Computed values

r2SCAN meta-GGA predicts that an O atom (bonded to 2 In and 1 Zn at 1.85 to 2.10 Å) in amorphous phase of InGaZnO4 (3 K/ps quench) (defect-free quenched configuration #5) (remark: such values missed their lab check; a learned potential made the glass) has a ¹⁷O quadrupolar coupling constant C_Q of 4.32 MHz and an EFG tensor asymmetry of 0.31.